DFT results

r²SCAN predicts that CuThNTe (P4/nmm) has a magnetic moment of 0.00 μB/atom.

r²SCAN gives LaInSb2 (Cmcm, No. 63) an energy of the cheapest swap of two unlike atoms of 1.55 eV.

r²SCAN gives Ti3CdN (Pm-3m) a magnetic moment of 0.00 μB/atom.

r²SCAN+rVV10 predicts that NaCaScBr6 (P312) has a highest vibration at Γ, without the longitudinal shift of 258 cm⁻¹, a strongest Raman line between 120 and 400 cm⁻¹ of 162 cm⁻¹, a scattering efficiency of the strongest Raman line between 120 and 400 cm⁻¹ of 150.5 10⁻⁹ per cm and steradian, a scattering efficiency of all the Raman lines between 120 and 400 cm⁻¹, longitudinal ones aside of 275.4 10⁻⁹ per cm and steradian and a share of the strongest Raman line between 120 and 400 cm⁻¹ in the area of all above 50 cm⁻¹, longitudinal ones aside of 41 %.

r²SCAN gives tychite (Na6Mg2(CO3)4(SO4)) a largest Brillouin figure n⁷p²/ρv of 35.5 10⁻⁹ m² s/kg, a change of the mean refractive index with pressure of 3.50 10⁻³ per GPa, a largest stress-optic coefficient of 3.2 per TPa and a largest acousto-optic figure of merit for longitudinal sound of 0.55 10⁻¹⁵ s³/kg.

r²SCAN+rVV10 predicts that Tl2BaIn2I6 (I4/mmm, No. 139) has a density of 5.85 g/cm³ and a cohesive energy of 2.88 eV/atom.

r²SCAN gives AlNbO4 (F-43m) a magnetic moment of 0.00 μB/atom.

r²SCAN predicts that ScAlO3 (P63/mmc, No. 194) has a density of 3.85 g/cm³, an energy above competing phases of 23 meV/atom and a cohesive energy of 6.79 eV/atom. Measurements on ScAlO3 (perovskite, Pnma) find a density of 4.28 g/cm³.